[DFT (r2SCAN)] Mg3Cu7Zn2 (R-3m): DOS at EF = 0.38 per eV per atom
[DFT (r2SCAN)] La8FeGa2 (C2/m): DOS at EF = 0.80 per eV per atom
[DFT (r2SCAN)] Ca2MnPt4Ge3 (P-4m2): DOS at EF = 0.54 per eV per atom
[DFT (r2SCAN)] ScPt2 (Pnma): DOS at EF = 0.34 per eV per atom